crystal; space group; functional; net magnetization [Bohr magnetons per atom]
RaAcTl2; Amm2; DFT-r2SCAN; 0.0
rhombohedral lead zinc tungstate; R3m, #160; DFT-r2SCAN; 0.0